Calculated properties

compound; symmetry; theory; result
TaNb2In; P4/mmm; r²SCAN; "mean Bader atomic volume of tantalum 18.4 Å3; mean Bader atomic volume of niobium 17.6 Å3; mean Bader atomic volume of indium 21.6 Å3"
Ba4B11O20F; Cmc2_1, #36; r²SCAN; "electron density-of-states effective mass 0.69 mₑ; effective conduction band density of states (300 K) 1.4e+19 cm^-3; energy distance from the lowest conduction band to the next 0.48 eV; m_h* 31 mₑ; hole density-of-states effective mass 20 mₑ; 300 K effective density of valence-band states N_V 2.2e+21 cm^-3"